Within PBEsol, CoOsF6(11-20) surface (#148) (13.0 Å thick) is found to have a magnetic moment per atom of 0.7 μB per atom. CrGeO4(110) surface (#109) (8.8 Å thick) was studied in HSE06, where its magnetic moment per atom equals 0.3 μB per atom. Li substituting for Ag (10-fold site) in SrAg8Ga4 (P-1) (1 in 16) was studied in r2SCAN+D4 (remark: doubtful: it includes the strain energy of another functional's geometry), where its substitution energy equals -0.5 eV. MnCoGa(100) surface (#107) (5.9 Å thick) was studied in r2SCAN, where its calculated electronic band gap equals 0.0 eV. Within r2SCAN, neutral Ga_Ge (site 2 of 3) in La2Zn3GaGe4 (#115) (calculated in a cell of 30 atoms) is found to have a density of states within about 0.4 eV of the Fermi energy of 0.305 states/eV per atom. Within LDA, Nb_Ir in rutile-type iridium oxide (1 out of 8) is found to have a density of states within about 0.4 eV of the Fermi energy of 0.422 states/eV per atom. Within HSEsol, LiSbS(100) surface (#11) (8.8 Å thick) is found to have a calculated lowest direct bandgap of 1.114 eV. Within rVV10, Pb2GeBr6 (#162) is found to have a bulk modulus B of 19 GPa. Within r2SCAN+SOC, Ca3Ir2Zn3(001) surface (#63) (14.8 Å thick) is found to have a density of states within about 0.2 eV of the Fermi energy of 0.245 states/eV per atom. Ti2TaMo3(110) surface (#99) (4.4 Å thick) was studied in HSE06, where its calculated electronic band gap equals 0.0 eV. Within PBEsol, Sc3Pd2Zn(110) surface (#123) (9.3 Å thick) is found to have a density of states within about 0.2 eV of the Fermi energy of 0.792 states/eV per atom. Within HSE12, In3Ga2Te5(110) surface (#139) (6.1 Å thick) (remark: doubtful: it includes the strain energy of another functional's geometry) is found to have a surface energy per unit area of 0.1 J m-2. Within r2SCAN+rVV10, TaNbMoMn(110) surface (#99) (11.0 Å thick) (remark: doubtful: the cells may be in different spin or electronic states, so their differences needn't come from the stated change) is found to have an E_vac − EF of 4.6 eV. Mg2AgInS4(010) surface (#8) (10.1 Å thick) was studied in r2SCAN+D4, where its calculated electronic band gap equals 1.6 eV. Al_Ge in Ti3Ir2Ge3 (#189) (1 out of 9) was studied in BLYP, where its density of states within about 0.4 eV of the Fermi energy equals 0.655 states/eV per atom. Rb2NaRhBr6 (#164) was studied in PET-MAD-S 1.6 (machine-learned potential), where its formation energy from the elements equals -1.5 eV/atom. Within PBEsol, F_O (4-fold site) in Co4B6O13 (#217) (1 out of 26) (remark: not the ground state) is found to have a calculated largest spacing between adjacent energy levels near the Fermi level of 0.331 eV and a calculated energy of the lowest unoccupied state relative to the highest occupied state of 0.000 eV. Within LDA, ZrAgAl (Cmcm) (remark: doubtful: it includes the strain energy of another functional's geometry) is found to have a formation energy from the elements of -0.3 eV/atom. Within r2SCAN, FrRb2Br3(10-10) surface (#164) (12.8 Å thick) is found to have an ionization potential (IP) of 5.0 eV. Nb_Ta in monoclinic indium tantalate (1 out of 4) was studied in HSE06, where its calculated largest spacing between adjacent energy levels near the Fermi level equals 5.152 eV and its calculated energy of the lowest unoccupied state relative to the highest occupied state equals 5.152 eV. Within PBEsol, Ga_Co in fluorite-type cobalt disilicide (#225) (1 out of 8) is found to have a substitution energy of 2.5 eV. Within SevenNet-l3i5 (machine-learned potential), LaCO3F (#189) is found to have a formation energy from the elements of -2.7 eV/atom. Within PBEsol, CsMgBi(100) surface (#129) (10.0 Å thick) is found to have a mean nearest-neighbor separation of 3.191 angstrom, a film thickness (nucleus to nucleus) of 8.060 angstrom and a minimum interatomic distance of 2.856 angstrom. W_Fe (4-fold site) in Fe3O4 (iron(II,III) oxide) (#227) (1 out of 12) was studied in SOGGA11, where its density of states within about 0.4 eV of the Fermi energy equals 0.763 states/eV per atom, its spin polarization near the Fermi level equals -42.76 %, its net magnetic moment of the simulation cell (spin only) equals 47.5 Bohr magnetons and its maximum site-projected spin moment equals 3.838 Bohr magnetons.